First-principles data

| crystal | system | functional | remark | result |
|---|---|---|---|---|
| V_O near the a-HfO$_2$/a-InGaZn$_4$O$_7$ interface | 0.6 Å into the amorphous InGaZn4O7 from interface 1 | TASK | one site in one model; one charge is only metastable; the glass itself may hold the carrier; a nearby site is lower; a lower state of another sort isn't counted; includes a wider rearrangement of the stack; a lower structure may be missing; the same calculation in HSE06 missed its lab check | ε(+2/+1) − E$_{VBM}$, a-InGaZn$_4$O$_7$ 2.42 eV |
| an O vacancy with added S near the interface of amorphous Al2O3 on amorphous InGaZn4O7 | 0.2 Å into the amorphous Al2O3 from interface 1 | r²SCAN | one site in one model; the glass itself may hold the carrier; the same calculation in HSE06 missed its lab check | ε(+2/0) − E$_{VBM}$, a-InGaZn$_4$O$_7$ 0.38 eV |